Simulation summary

Within G₀W₀@r2SCAN + r2SCAN relaxation energies, a Ta dopant on an Al site (TaAl) in YAl3N4 [Cm, #8] (an ordered alloy, on the 2a site with 4 N neighbours at a mean 1.95 Å) (remark: spin-orbit coupling matters here, and is left out; less sure for a partly filled d or f shell; the host's gap may be too narrow; not converged with the cell's size; not checked against measurements) is found to have a transition level above valence band (+2/+1) of 2.97 eV and a transition level above valence band (+1/0) of 3.43 eV.